First-principles data

MACE-MPA-0+D3(BJ) (machine-learned potential) predicts that LiTlO (space group R-3m) has a compression modulus of 34 GPa.
PET-MAD-S 1.6 (machine-learned potential) gives CdPbN2 (space group I-42d) a wavenumber of the lowest-lying optical phonon at the Brillouin zone centre (negative if imaginary) of 86.06 1/cm.
PET-OMAD-S (machine-learned potential) predicts that HgPb2Sn2Te5 (space group Imm2) has an atomic volume of 31.1 Å3/atom.
PBEsol predicts that SrPbTi2O6 (space group Pmm2) has a ΔEf of -2.82 eV atom⁻¹.
SCAN gives NaMoCl6 (space group R-3) (+3% uniaxial strain along [0001]) a net magnetic moment μ of 0.12 μB per atom.
MS-B86bl predicts that InAl4SbAs4 (space group Imm2) has an electron effective mass of 0.14 m₀.
PBEsol predicts that Ba2ZnO2Cl2 (space group C2/m) has a compression modulus of 41 GPa.
HISS gives rock-salt YN (space group Fm-3m) (+1.5% biaxial strain in the (001) plane) (remark: without LO-TO splitting) a highest-frequency Γ mode without LO–TO splitting of 277 1/cm.
r2SCAN+D3(BJ) gives BaS2O6 (space group R3) (in the unit cell of CaS2O6) (remark: without LO-TO splitting) a highest-frequency Γ mode without LO–TO splitting of 1247 1/cm.
HSE06 predicts that CaY4 (space group I4/m) has a calculated energy gap of 0.00 eV.
r2SCAN predicts that Ta3GeC (space group Cmcm) has an electronic density of states near the Fermi level (within about 0.2 eV) of 0.369 states/eV per atom.
r2SCAN predicts that Ti2GeN (space group P6_3/mmc) (remark: without LO-TO splitting) has a highest-frequency Γ mode without LO–TO splitting of 585 1/cm.
PBEsol gives PbC2Si5 (space group Cm) (remark: without LO-TO splitting) a highest-frequency Γ mode without LO–TO splitting of 820 1/cm.
PET-OMat-S (machine-learned potential) predicts that LaPdGa2Si (space group Imm2) (remark: without LO-TO splitting) has a highest-frequency Γ mode without LO–TO splitting of 310 1/cm.
r2SCAN gives strontium orthogermanate (Sr2GeO4) (space group Ama2) (-1% isotropic strain within the (010) plane) a strain energy of 0.980 meV atom⁻¹ and an average in-plane stress (tensile positive) of -1.010 GPa.
HISS predicts that Ag2CoAl3 (space group P4/mmm) (on the lattice of Ir2CoAl3) has an electronic density of states near the Fermi level (within about 0.2 eV) of 0.238 states/eV per atom.